Simulation summary

Within B2GP-PLYP-D3(BJ)//ωB97X-D3(BJ), the gas-phase dissociative electron attachment e⁻ + TiCl4(SMe2) → TiCl3(SMe2) + Cl⁻ (remark: not checked against measurements) is found to have a thermochemical threshold E_th(0 K) of -0.07 eV.
Within r²SCAN+rVV10, Al0.75Sc0.25N (wurtzite), Ga content 33.3% of cation sites (stress-free, Al20Ga16Sc12N48 SQS supercell, one configuration) is found to have a calculated density of 4.287 g/cm^3, an effective polar-mode frequency perpendicular to the c-axis of 587 cm⁻¹ and an effective polar optical phonon frequency parallel to the c axis of 505 cm⁻¹.
an In atom inserted into amorphous SiBCN containing 8% H (total charge +3, E_F halfway between the band edges, sample mean over cells with the metal at each cell's lowest-energy site) was studied in DD-PBE0 on r²SCAN geometries (remark: not checked against measurements; the glass is a bond-switching model; the guest binds to a flaw of the glass in some cells; the glass settled further in some cells), where its E_sol vs. isolated In atom equals -0.21 eV.
the surface step Ru(CO)3(ads) → Ru(CO)2(ads) + CO(ads) on CsCl-structured RuSi(110) with mixed Ru/Si termination was studied in optB88-vdW//rev-vdW-DF2 (remark: the same calculation in rev-vdW-DF2 missed its lab check), where its E_a from the adsorbed reactant equals 0.58 eV.